Crystal & Space group & Case & Theory & Remark & Result \\
\hline
In$_{2}$PSb & Cm & - & PET-OMAD-S (machine-learned potential) & - & lowest optical phonon at the zone centre (negative if imaginary) 33.18 cm⁻¹ \\
AsAt$_{3}$ & R-3 & pressurized to 1.5 GPa & rVV10 & without LO-TO splitting & highest zone-center phonon 167 cm⁻¹ \\